Simulation summary

We ran r2SCAN on SrIrGe2Si (I4mm) (remark: metallic, and in good metals electrons carry most of the heat) and found that its Pugh's ductility index (B/G) is 1.95, its compressional wave velocity is 4.63 km s⁻¹, its S-wave velocity V_S is 2.56 km s⁻¹, its average elastic wave velocity v_m is 2.85 km s⁻¹, its Debye temperature (Θ_D) is 315 K and its minimum lattice thermal conductivity κ_min is 0.75 W/mK.

We ran r2SCAN on YIrPtSi2 (P4/nmm) and found that its ΔH_f is -1.2 eV/atom.

When W3TeO12 (P1) is calculated with r2SCAN, the occupation n_2p per O atom is 4.9 and the centroid of the occupied O 2p PDOS (E_VBM = 0) is -2.55 eV.

We ran r2SCAN+rVV10 on Fr2LiLuI6 (Fm-3m) and found that its highest-frequency I NQR line is 97.3 MHz.

When LiPdO2 (P-1) is calculated with HSE06, the calculated E_g (direct) is 1.66 eV and the calculated fundamental gap including spin–orbit effects is 1.30 eV.

When IrPd2Pt6 (C2/m) is calculated with r2SCAN, the average partial charge on iridium by Bader partitioning is 0.10 e, the average partial charge on palladium by Bader partitioning is 0.11 e and the average partial charge on platinum by Bader partitioning is -0.05 e.

When Ti6GaSi (P-6m2) is calculated with r2SCAN, the average volume per atom is 16 Å³/atom.

When Hf3Pd4In (P4/mmm) is calculated with r2SCAN, the ΔH_f is -0.6 eV/atom.